With a mean-field microkinetic model on optB88-vdW//rev-vdW-DF2 (worse than guessing on published processes), we obtain for thermal ALD of Ru on Ru(0001) from RuH2(PF3)4, then O3, then H2 (doses: 10 Pa for 2 s then 100 Pa for 10 s then 100 Pa for 10 s, with 5 s purges) (remark: this model missed its lab check; unlimited, CVD-like growth from an endless supply of gas; not yet steady) a net GPC (Ru, 400 °C) of 0.95 atoms/nm².